[DFT (r2SCAN)] copper (Fm-3m), substitutional Ru-F pair (both on Cu sites), 108 atoms in the defect-free supercell (remark: this method missed its lab check on indium's pairs in Cu and Ag): maximum binding energy among the configurations examined (attraction positive) = 0.036 eV